First-principles data

formula  symmetry  system  theory  remark  ΔE_B(Ti 2p) relative to Ti_Hf (q = 0) [eV]
ordered Hf0.5Zr0.5O2  Pc  complex of a substitutional Ti impurity at the Hf site and a substitutional F impurity at the O site, polar orthorhombic phase, Hf and Zr in alternate (001) planes, charge +1, on the O site with 2 Hf at 2.04 to 2.13 Å and 1 Zr at 2.17 Å, atom: Ti with 6 O at 1.87 to 2.25 Å and 1 F at 2.34 Å, part of the defect  PBEsol ΔSCF on r²SCAN geometries  such values missed their lab check, which had only other elements  0.17